Q: What does DFT-PBE give for the (11-20) NiAs-type PdTe surface (4.2 Å thick film)?
A: The surface energy is 0.40 J/m2.

Task: estimate the PET-OMAD-S (machine-learned potential) result for the (11-20) hexagonal MoRu surface (P-6m2, No. 187) (4.2 Å thick film).
Answer: surface energy 2.85 J/m2

Q: What does PET-MAD-S 1.6 (machine-learned potential) give for the (10-10) wurtzite OZn surface (8.5 Å thick film)?
A: The surface energy is 1.09 J/m2.

Q: What does TPSS give for the (001) monoclinic GeO4Ti surface (P21/c, No. 14) (9.8 Å thick film) (remark: doubtful: it includes the strain energy of another functional's geometry)?
A: The surface energy is 1.09 J/m2.